With r²SCAN on r²SCAN+rVV10 geometries, we obtain for a free-standing (101) slab of polar orthorhombic (Pca21) Hf<sub>0.5</sub>Zr<sub>0.5</sub>O<sub>2</sub> with 12 cation layers (adsorbate-free, polar along c, Hf and Zr ordered in alternate layers) (remark: not checked against measurements; it may have no barrier to the lower form; only metastable) a difference in vacuum energy level, positively poled face minus negatively poled face of -3.37 eV.